crystal, symmetry, case, functional, remark, result
quartz (SiO₂), P3₂21, Si-site Ba (Ba_Si), HSE06, the host's gap may be too narrow, trap level Et − Ev (-/+) 2.75 eV; trap depth Ec − Et (-/+) 5.07 eV
substitutional Cu on the Mo site in freestanding 2H-MoSe₂ monolayer, -, -, r²SCAN+rVV10 with spin–orbit coupling, such values missed their lab check, trap level Et − Ev (2-/-) 1.82 eV; trap depth Ec − Et (2-/-) -0.35 eV; (-1/-2) charge transition level relative to the vacuum level -3.66 eV
beta-Ga2O3, C2/m, interstitial Cu, r²SCAN with HSE06 band edges, a lower state may be missing; less sure for a partly filled d or f shell; an unsure finite-size correction; the carriers may be the host's own; a charge may not be stable; the host's gap may be too narrow, trap level Et − Ev (2+/3+) 0.60 eV; trap depth Ec − Et (2+/3+) 3.59 eV
Ga1 Sb1, -, Ga-site As (As_Ga), DD-RSH-CAM, "an unsure finite-size correction; a charge may not be stable; spin-orbit coupling matters here, and is left out", trap level Et − Ev (+/2+) 0.08 eV; trap depth Ec − Et (+/2+) 0.93 eV
amorphous In₂O₃ with one O atom replaced by N, -, "on the site of a host O formerly bound to In (2.12 Å), In (2.13 Å), In (2.26 Å) and In (2.36 Å)", HSE06 (relaxed in HSE06), "a learned potential made the glass; not checked against measurements, and a related check on crystals missed; one site in one model", trap level Et − Ev (-/+) 1.45 eV
monoclinic ZrO₂, -, "Zr-site Hg (Hg_Zr), total spin moment of 1 μB in the -1 charge state and 0 μB in the -2 charge state", r2SCAN, one charge is never the lowest (negative U); this method missed its lab check, trap level Et − Ev (2-/-) 0.86 eV; trap depth Ec − Et (2-/-) 3.29 eV
Ge4Se3S, P-1, "As on S's site, an ordered alloy", r²SCAN+rVV10 with HSE06 band edges, may be too deep; only probably shallow; this method missed its lab check, trap level Et − Ev (-/0) 0.05 eV; trap depth Ec − Et (-/0) 1.41 eV
vacancy–substitutional complex V_S–Co_W in a freestanding 2H-WS₂ sheet, -, -, r²SCAN+rVV10, such values missed their lab check, trap level Et − Ev (2-/-) 2.67 eV; trap depth Ec − Et (2-/-) -0.70 eV; (-1/-2) charge transition level relative to the vacuum level -3.28 eV